Computed values

formula	symmetry	functional	remark	result
WHfO4	Pnc2	r2SCAN meta-GGA	doubtful: it includes the strain energy of another functional's geometry	E$_{form}$ -2.75 eV per atom
AlMoRu$_2$	Fm$\bar{3}$m	PET-OMat-S (machine-learned potential)	-	lowest zone-centre optic mode frequency (negative when imaginary) 171.6 cm^-1